DFT results

We ran r²SCAN+rVV10 on the reaction P-O + CH3OH → P-OCH3 + H-O of one molecule with one P-O bond in PSG with a 1:8 P:Si atomic ratio (modeled as Si₃₂P₄O₇₄) (in the product formed at one bond taken as typical, 1.56 Å long, attacked P 4-fold coordinated by O, leaving O attached to 1 P and 1 Si at 144° from the bond) (remark: the glass is a bond-switching model) and found that its distance from the attacked P to the leaving O is 3.12 Å, its distance from the attacked P to the molecule's O is 1.56 Å, its distance from the molecule's O to the transferred H is 3.84 Å and its distance from the leaving O to the transferred H is 0.99 Å.